First-principles data

gaseous Te(SiH3)Cl, name: chloro(silyl)tellurium; CCSD(T)//ωB97X-D3(BJ) (remark: not checked against measurements); vertical ionization potential 8.67 eV; adiabatic ionisation potential (AIP) 8.48 eV; electron affinity at the fixed neutral geometry 0.77 eV; AEA 1.84 eV; anion vertical detachment energy 2.88 eV
CH₃-functionalized a-SiO₂ with 4.1 Si-CH₃ sites per nm², C atom (in a molecule with no bond to the surface; bonded to 3 H and N; one of 6 alike) of intact adsorbed HfCp(NMe2)3, coverage = 0.69/nm2; r2SCAN ΔSCF on r2SCAN+rVV10 geometries (remark: not checked against measurements; one small patch, and a learned potential made the glass); C 1s core-level shift relative to C bonded to 3 H and one N in gas-phase CpHf(NMe2)3 -1.02 eV; initial-state contribution to ΔEB(C 1s), referenced to the C site with one N and 3 H neighbors in Hf(C5H5)(NMe2)3(g) -0.29 eV; final-state component of the C 1s CLS vs C bonded to 3 H and N in HfCp(NMe2)3(g) -0.73 eV